DFT results

Mo(110) (clean surface), Cl atom (bonded to W) of intact adsorbed WCl5, adsorption density 0.89 nm⁻²; PBEsol ΔSCF on r2SCAN+rVV10 geometries (remark: not checked against measurements; at best metastable, as a reacted form is lower; a charge-transfer final state, so the main line may lie higher); Cl 2p3/2 binding energy shift relative to Cl bonded to H in gas-phase HCl (work function of the adsorbate-free surface added): -5.24 eV
ZrO2(-111) (monoclinic, hydroxylated, bridging OH at 4.5 nm⁻²), Cl atom (bonded to Si, and to Zr of the surface; accepting an H bond from O) of intact adsorbed Si2Cl6, adsorption density 0.75 nm⁻²; PBEsol ΔSCF on r2SCAN+rVV10 geometries (remark: not checked against measurements; partly dissociated, with a bond stretched by over 18%; a bond of the surface opens); Cl 2p3/2 BE shift (reference: Cl attached to Si in Si2Cl6 vapor): -2.85 eV
clean GaN(10-10) surface, Cl atom (bonded to Si, and to Ga of the surface; Cl-Si 2.48 Å, Cl-surface Ga 2.31 Å) of intact adsorbed Si2Cl6, adsorption density 1.01 nm⁻²; PBEsol ΔSCF on r2SCAN+rVV10 geometries (remark: not checked against measurements; partly dissociated, with a bond stretched by over 18%; at best metastable, as a reacted form is lower); Cl 2p3/2 BE shift (reference: Cl attached to Si in Si2Cl6 vapor): -2.36 eV
hydroxylated wurtzite ZnO(0001), with 5.6 bridging OH per nm², Cl atom (bonded to Si; one of 2 alike) of intact adsorbed SiHCl3, coverage 0.92 per nm²; HSE06 ΔSCF on r2SCAN+rVV10 geometries (remark: not checked against measurements; the slab has an unscreened polarization field; at best metastable, as a reacted form is lower; a bond of the surface opens); Cl 2p3/2 BE shift (reference: Cl attached to Si in SiHCl3 vapor): -4.00 eV